Computed values

Calculations on a top Hf atom (originally bonded to 5 F and 1 O) carrying 1 Me2amd (the surface has 1 F fewer; Me2amd = N,N'-dimethylacetamidinate) on F-covered amorphous HfO₂ (6.7 F atoms/nm²) (1.19 nm² cell) with r2SCAN+rVV10 (remark: one patch of a glass that a learned potential made; the surface is metastable, as it has a lower form) yield a QTAIM charge of the Hf atom of 2.77 e, a total ligand charge from Bader analysis of -0.54 e, an outward relaxation of the Hf atom of 0.20 angstrom, a shortest Hf–surface bond length of 2.01 angstrom and a number of remaining Hf–surface bonds of 4. Calculations on the added Hf atom (originally bonded to 6 F) carrying 1 PMe3 on HfF₄(100) with an extra HfF₄ formula unit (1.52 nm² cell) with r2SCAN+rVV10 yield a QTAIM charge of the Hf atom of 2.78 e, a total ligand charge from Bader analysis of 0.27 e, an outward relaxation of the Hf atom of 0.16 angstrom, a shortest Hf–surface bond length of 2.09 angstrom and a number of remaining Hf–surface bonds of 4. With r2SCAN+rVV10, we obtain for a top Hf atom (originally bonded to 6 O) carrying 1 tfac (the surface has 1 H on its O atoms; tfac = trifluoroacetylacetonate) on bare (1̄11) surface of monoclinic HfO₂ (1.31 nm² cell) a QTAIM charge of the Hf atom of 2.78 e, a total ligand charge from Bader analysis of -0.77 e, an outward relaxation of the Hf atom of 0.08 angstrom, a shortest Hf–surface bond length of 2.09 angstrom and a number of remaining Hf–surface bonds of 6.